Calculated properties

ordered Hg<sub>0.5</sub>Zn<sub>0.5</sub>Se<sub>0.75</sub>S<sub>0.25</sub> (space group C2) | MS-B86bl (remark: doubtful: it includes the strain energy of another functional's geometry) | E<sub>form</sub> -0.39 eV per atom